First-principles data

We ran revPBE on a neutral P vacancy (next to 3 Al and 1 In) in InAl4P3As2 in Cm, No. 8 (30-atom cell, from the pure elements) (remark: doubtful: it includes the strain energy of another functional's geometry) and found that its defect formation energy is 3.45 eV.